Calculated properties

Li<sub>3</sub>HfZr<sub>2</sub>Se<sub>6</sub> (P-31m) by DFT (r2SCAN) => mean density of states in a window of roughly ±0.4 eV centred on E<sub>F</sub> 0.396 states/eV per atom, maximum phonon frequency at Γ (simulation cell) 317.7 1/cm, ΔH<sub>mix</sub> relative to LiZrSe<sub>2</sub> (P-3m1) and LiHfSe<sub>2</sub> (P-3m1) -1.946 meV atom⁻¹
Zr<sub>6</sub>Ti<sub>4</sub>CuAg (I4/mmm) by HISS => mean density of states in a window of roughly ±0.4 eV centred on E<sub>F</sub> 0.753 states/eV per atom, maximum phonon frequency at Γ (simulation cell) 242.3 1/cm
HfCu<sub>3</sub>S<sub>4</sub> (P-43m) by AM05 => mean density of states in a window of roughly ±0.4 eV centred on E<sub>F</sub> 0.723 states/eV per atom
Ta10AgAu (C2/m) by DFT (PBEsol) => mean density of states in a window of roughly ±0.4 eV centred on E<sub>F</sub> 0.940 states/eV per atom
TiSi<sub>5</sub>Mo<sub>2</sub>Ru<sub>4</sub> (I4/mmm) by DFT (PBEsol) => mean density of states in a window of roughly ±0.4 eV centred on E<sub>F</sub> 0.504 states/eV per atom
Nb<sub>3</sub>CuAg (I4mm) by HISS => mean density of states in a window of roughly ±0.4 eV centred on E<sub>F</sub> 0.447 states/eV per atom, ΔH<sub>mix</sub> relative to Nb<sub>3</sub>Cu<sub>2</sub> (I4/mmm) and Nb<sub>3</sub>Ag<sub>2</sub> (I4/mmm) 7.059 meV atom⁻¹
CaMgAg<sub>2</sub> (C2/m) by DFT-LDA => mean density of states in a window of roughly ±0.4 eV centred on E<sub>F</sub> 0.478 states/eV per atom
Sc<sub>3</sub>YAl<sub>8</sub> (P3m1) by DFT (PBEsol) => mean density of states in a window of roughly ±0.4 eV centred on E<sub>F</sub> 0.596 states/eV per atom, shear modulus (VRH average) 66.42 GPa, Young's modulus (Voigt–Reuss–Hill average) 159.7 GPa, single-crystal elastic constant C11 184.8 GPa, single-crystal elastic constant C12 42.45 GPa, single-crystal elastic constant C13 47.72 GPa
hexagonal close-packed Li by DFT-LDA => mean density of states in a window of roughly ±0.4 eV centred on E<sub>F</sub> 0.467 states/eV per atom
TaVSi2SbP (P4mm) by WC => mean density of states in a window of roughly ±0.4 eV centred on E<sub>F</sub> 0.315 states/eV per atom
W<sub>10</sub>AgAu (C2/m), on the lattice of Ta10AgAu by DFT (PBEsol) => mean density of states in a window of roughly ±0.4 eV centred on E<sub>F</sub> 0.702 states/eV per atom
CdPtAgAu5 (Immm) by DFT (PBEsol) => mean density of states in a window of roughly ±0.4 eV centred on E<sub>F</sub> 0.325 states/eV per atom, shear modulus (VRH average) 32.93 GPa, Young's modulus (Voigt–Reuss–Hill average) 92.68 GPa, maximum phonon frequency at Γ (simulation cell) 172.3 1/cm, ΔH<sub>mix</sub> relative to Pt<sub>2</sub>AgAu<sub>5</sub> (I4/mmm) and Cd<sub>2</sub>AgAu<sub>5</sub> (I4/mmm) -4.615 meV atom⁻¹, ν<sub>VRH</sub> 0.407
NiAl<sub>2</sub> (Immm) by MS-PBEl => mean density of states in a window of roughly ±0.4 eV centred on E<sub>F</sub> 0.329 states/eV per atom
Ta<sub>2</sub>TiMo<sub>9</sub> (Immm) by vdW-DF-C09 => mean density of states in a window of roughly ±0.4 eV centred on E<sub>F</sub> 0.557 states/eV per atom
AgAu5In (Cm) by vdW-DF2 => mean density of states in a window of roughly ±0.4 eV centred on E<sub>F</sub> 0.321 states/eV per atom
CaPd<sub>3</sub>Au<sub>2</sub> (Cmmm) by DFT (PBEsol) => mean density of states in a window of roughly ±0.4 eV centred on E<sub>F</sub> 0.569 states/eV per atom
Ti<sub>4</sub>Si<sub>3</sub>GeTe<sub>4</sub> (I-42m) by DFT-LDA => mean density of states in a window of roughly ±0.4 eV centred on E<sub>F</sub> 0.342 states/eV per atom
In<sub>3</sub>Al<sub>3</sub>As<sub>2</sub>N<sub>3</sub>Sb (Cm) by hybrid DFT (HSE06) => mean density of states in a window of roughly ±0.4 eV centred on E<sub>F</sub> 0.072 states/eV per atom
Ti<sub>2</sub>WC<sub>2</sub>Si (P3m1) by DFT (PBEsol) => mean density of states in a window of roughly ±0.4 eV centred on E<sub>F</sub> 0.384 states/eV per atom, shear modulus (VRH average) 136.1 GPa, Young's modulus (Voigt–Reuss–Hill average) 339.8 GPa, single-crystal elastic constant C11 373.1 GPa, single-crystal elastic constant C12 148.2 GPa, single-crystal elastic constant C13 149.6 GPa
HfV<sub>2</sub>Mn (Immm) by AM05 => mean density of states in a window of roughly ±0.4 eV centred on E<sub>F</sub> 1.062 states/eV per atom
WPd4 (I4/m) by DFT (PBEsol) => mean density of states in a window of roughly ±0.4 eV centred on E<sub>F</sub> 0.691 states/eV per atom
Ir<sub>10</sub>CoNi (I4/mmm) by AM05 => mean density of states in a window of roughly ±0.4 eV centred on E<sub>F</sub> 1.119 states/eV per atom, spin polarization around the Fermi energy -9.73 %, maximum spin magnetic moment on a single atom 1.402 μ_B
Ti<sub>2</sub>VAlC<sub>2</sub> (P3m1), on the lattice of Ti2NbAlC2 by HSE03 => mean density of states in a window of roughly ±0.4 eV centred on E<sub>F</sub> 0.310 states/eV per atom
NbSi<sub>5</sub>Mo<sub>2</sub>Ru<sub>4</sub> (I4/mmm) by DFT (r2SCAN) => mean density of states in a window of roughly ±0.4 eV centred on E<sub>F</sub> 0.460 states/eV per atom